Relaxed structures from a DFT study of the gas-phase protolysis TaH3Cp2 + CH3OH → TaH3(CH3O)Cp + CpH

They can include metastable forms and fragments. Learned potentials proposed many of the starting structures.

A free molecule (6 C, 11 H, 1 O and 1 Ta atoms, singlet), relaxed in ωB97X-D3(BJ):
19
pbc="F F F"
Ta -0.459 0.162 0.145
C 0.295 3.259 0.84
H 1.357 3.51 0.681
H 0.039 3.445 1.896
H -0.325 3.91 0.203
O 0.064 1.915 0.52
C 1.362 -1.349 0.094
H 2.258 -1.089 0.659
C 0.264 -2.109 0.576
H 0.174 -2.547 1.568
C -0.7 -2.195 -0.464
H -1.661 -2.703 -0.405
C -0.193 -1.501 -1.596
H -0.692 -1.393 -2.556
C 1.08 -0.972 -1.251
H 1.721 -0.373 -1.898
H -0.899 -0.287 1.787
H -2.152 -0.225 0.397
H -1.532 0.543 -1.195
